Computed values

Q: What does r2SCAN meta-GGA give for hexagonal close-packed yttrium (under biaxial strain of +1% in the (0001) plane)?
A: The basal-plane ρλ is 17.09 10⁻¹⁶ Ω m², the product of resistivity and electron mean free path along the c direction is 6.397 10⁻¹⁶ Ω m², the strain energy is 1.818 meV atom⁻¹ and the average in-plane normal stress (+ tensile, − compressive) is 0.924 GPa.

Task: estimate the GGA-PBEsol result for TaW₂ (I4/mmm, #139).
Answer: basal-plane ρλ 9.191 10⁻¹⁶ Ω m² and product of resistivity and electron mean free path along the c direction 10.69 10⁻¹⁶ Ω m²

Task: estimate the DFT-LDA result for hcp silver (at 1.5 GPa).
Answer: basal-plane ρλ 7.694 10⁻¹⁶ Ω m² and product of resistivity and electron mean free path along the c direction 8.405 10⁻¹⁶ Ω m²

Task: estimate the GGA-PBE result for copper (Cu) (Fm3̄m, #225) (under biaxial strain of +1.6% in the (001) plane).
Answer: basal-plane ρλ 6.781 10⁻¹⁶ Ω m², product of resistivity and electron mean free path along the c direction 6.902 10⁻¹⁶ Ω m² and average in-plane normal stress (+ tensile, − compressive) 1.247 GPa

Q: What does GGA-PBEsol give for MoAg (P4/nmm, #129)?
A: The basal-plane ρλ is 8.768 10⁻¹⁶ Ω m² and the product of resistivity and electron mean free path along the c direction is 10.46 10⁻¹⁶ Ω m².

Q: What does GGA-PBEsol give for γ-TiCu (P4/nmm, #129) (at 6 GPa)?
A: The basal-plane ρλ is 9.153 10⁻¹⁶ Ω m² and the product of resistivity and electron mean free path along the c direction is 13.36 10⁻¹⁶ Ω m².

Task: estimate the revPBE+D3(BJ) result for hexagonal close-packed lithium (under uniaxial strain of -1.5% in the [0001] direction).
Answer: basal-plane ρλ 8.754 10⁻¹⁶ Ω m² and product of resistivity and electron mean free path along the c direction 8.691 10⁻¹⁶ Ω m²

Task: estimate the GGA-PBE result for TiW₂ (I4/mmm, #139).
Answer: basal-plane ρλ 5.610 10⁻¹⁶ Ω m² and product of resistivity and electron mean free path along the c direction 12.67 10⁻¹⁶ Ω m²

Task: estimate the r2SCAN meta-GGA result for AlB2-type magnesium diboride (P6/mmm, #191) (under uniaxial strain of +0.8% in the [0001] direction).
Answer: basal-plane ρλ 8.506 10⁻¹⁶ Ω m², product of resistivity and electron mean free path along the c direction 11.57 10⁻¹⁶ Ω m², strain energy 0.541 meV atom⁻¹ and uniaxial tensile stress (negative in compression) 2.006 GPa

Task: estimate the r2SCAN meta-GGA result for tetragonal diplatinum silicide.
Answer: basal-plane ρλ 17.08 10⁻¹⁶ Ω m² and product of resistivity and electron mean free path along the c direction 6.296 10⁻¹⁶ Ω m²

Q: What does GGA-PBEsol give for ordered Ta₀.₅Nb₀.₅B (P6̄m2, #187) (in the unit cell of TaNbC₂)?
A: The basal-plane ρλ is 51.68 10⁻¹⁶ Ω m² and the product of resistivity and electron mean free path along the c direction is 23.96 10⁻¹⁶ Ω m².

Task: estimate the GGA-PBEsol result for 3R-calcium disilicide.
Answer: basal-plane ρλ 38.92 10⁻¹⁶ Ω m² and product of resistivity and electron mean free path along the c direction 34.39 10⁻¹⁶ Ω m²

Q: What does PW91 give for α-Ti (P63/mmc)?
A: The basal-plane ρλ is 12.71 10⁻¹⁶ Ω m² and the product of resistivity and electron mean free path along the c direction is 10.09 10⁻¹⁶ Ω m².

Task: estimate the GGA-PBEsol result for tetragonal lanthanum dicarbide (I4/mmm, #139) (under biaxial strain of +2% in the (001) plane).
Answer: basal-plane ρλ 14.85 10⁻¹⁶ Ω m², product of resistivity and electron mean free path along the c direction 9.356 10⁻¹⁶ Ω m², strain energy 8.858 meV atom⁻¹ and average in-plane normal stress (+ tensile, − compressive) 4.078 GPa

Task: estimate the GGA-PBEsol result for vanadium arsenide (VAs) (P6₃/mmc, #194).
Answer: basal-plane ρλ 17.68 10⁻¹⁶ Ω m² and product of resistivity and electron mean free path along the c direction 15.51 10⁻¹⁶ Ω m²

Q: What does GGA-PBEsol give for Nb₂VCN₂ (I4mm, #107)?
A: The basal-plane ρλ is 4.731 10⁻¹⁶ Ω m², the product of resistivity and electron mean free path along the c direction is 7.890 10⁻¹⁶ Ω m², the ν (Hill average) is 0.282, the longitudinal wave speed c_L in a polycrystal is 8.398 km s⁻¹, the transverse elastic wave velocity in the polycrystal is 4.627 km s⁻¹ and the θ_D^el is 710.3 K.

Q: What does GGA-PBEsol give for AlB2-type vanadium diboride (at 5 GPa)?
A: The basal-plane ρλ is 7.464 10⁻¹⁶ Ω m² and the product of resistivity and electron mean free path along the c direction is 6.237 10⁻¹⁶ Ω m².

Q: What does GGA-PBE give for B2 RuAl (Pm-3m) (-1% biaxial strain in the (001) plane)?
A: The basal-plane ρλ is 5.558 10⁻¹⁶ Ω m², the product of resistivity and electron mean free path along the c direction is 5.716 10⁻¹⁶ Ω m², the strain energy is 2.866 meV atom⁻¹ and the average in-plane normal stress (+ tensile, − compressive) is -3.375 GPa.

Task: estimate the GGA-PBEsol result for NiAs-type SnCu (under biaxial strain of +2.4% in the (0001) plane, other dimensions fixed).
Answer: basal-plane ρλ 8.566 10⁻¹⁶ Ω m², product of resistivity and electron mean free path along the c direction 10.36 10⁻¹⁶ Ω m², strain energy 13.81 meV atom⁻¹ and average in-plane normal stress (+ tensile, − compressive) 4.773 GPa

Q: What does GGA-PBEsol give for TaRuGe (P4/nmm)?
A: The basal-plane ρλ is 11.08 10⁻¹⁶ Ω m², the product of resistivity and electron mean free path along the c direction is 12.71 10⁻¹⁶ Ω m², the ν (Hill average) is 0.343, the longitudinal wave speed c_L in a polycrystal is 4.853 km s⁻¹, the transverse elastic wave velocity in the polycrystal is 2.372 km s⁻¹ and the θ_D^el is 317.4 K.

Task: estimate the GGA-PBEsol result for zirconium monosulfide (ZrS) (P4/nmm, #129).
Answer: basal-plane ρλ 6.536 10⁻¹⁶ Ω m² and product of resistivity and electron mean free path along the c direction 20.30 10⁻¹⁶ Ω m²

Q: What does GGA-PBEsol give for NbAlN2 (P3m1) (on the lattice of WAlN2)?
A: The basal-plane ρλ is 15.34 10⁻¹⁶ Ω m² and the product of resistivity and electron mean free path along the c direction is 12.39 10⁻¹⁶ Ω m².

Q: What does GGA-PBE give for NiCuAl (P3m1, #156)?
A: The basal-plane ρλ is 9.307 10⁻¹⁶ Ω m² and the product of resistivity and electron mean free path along the c direction is 8.461 10⁻¹⁶ Ω m².

Q: What does GGA-PBEsol give for AlCu (P6̄m2, #187)?
A: The basal-plane ρλ is 12.99 10⁻¹⁶ Ω m² and the product of resistivity and electron mean free path along the c direction is 12.25 10⁻¹⁶ Ω m².

Task: estimate the r2SCAN meta-GGA result for hcp Hf (P63/mmc) (at 2 GPa).
Answer: basal-plane ρλ 15.19 10⁻¹⁶ Ω m² and product of resistivity and electron mean free path along the c direction 11.98 10⁻¹⁶ Ω m²

Q: What does vdW-DF-cx give for CuAu-type NbIr?
A: The basal-plane ρλ is 5.594 10⁻¹⁶ Ω m² and the product of resistivity and electron mean free path along the c direction is 6.077 10⁻¹⁶ Ω m².

Q: What does r2SCAN meta-GGA give for Heusler LiPd2Ge (Fm-3m) (-3% uniaxial strain along [001], other dimensions held)?
A: The basal-plane ρλ is 7.467 10⁻¹⁶ Ω m² and the product of resistivity and electron mean free path along the c direction is 8.146 10⁻¹⁶ Ω m².

Task: estimate the r2SCAN meta-GGA result for Ta₃MoC₂ (P3m1, #156).
Answer: basal-plane ρλ 18.43 10⁻¹⁶ Ω m², product of resistivity and electron mean free path along the c direction 16.24 10⁻¹⁶ Ω m², ν (Hill average) 0.274, longitudinal wave speed c_L in a polycrystal 5.859 km s⁻¹, transverse elastic wave velocity in the polycrystal 3.268 km s⁻¹ and θ_D^el 455.4 K

Task: estimate the r2SCAN meta-GGA result for beta-tin (under biaxial strain of +4.5% in the (001) plane).
Answer: basal-plane ρλ 7.924 10⁻¹⁶ Ω m², product of resistivity and electron mean free path along the c direction 9.758 10⁻¹⁶ Ω m², strain energy 30.91 meV atom⁻¹ and average in-plane normal stress (+ tensile, − compressive) 3.649 GPa

Q: What does GGA-PBEsol give for Ba2N (R-3m) (+3% biaxial strain in the (0001) plane, other dimensions held)?
A: The basal-plane ρλ is 24.80 10⁻¹⁶ Ω m², the product of resistivity and electron mean free path along the c direction is 96.89 10⁻¹⁶ Ω m² and the average in-plane normal stress (+ tensile, − compressive) is 1.799 GPa.

Q: What does GGA-PBEsol give for B2 ScAg (Pm3̄m, #221) (under uniaxial strain of +2% in the [001] direction)?
A: The basal-plane ρλ is 10.39 10⁻¹⁶ Ω m², the product of resistivity and electron mean free path along the c direction is 9.641 10⁻¹⁶ Ω m², the strain energy is 0.491 meV atom⁻¹ and the uniaxial tensile stress (negative in compression) is 0.669 GPa.

Task: estimate the r2SCAN meta-GGA result for TaRuRhCu (P4mm).
Answer: basal-plane ρλ 13.32 10⁻¹⁶ Ω m² and product of resistivity and electron mean free path along the c direction 22.61 10⁻¹⁶ Ω m²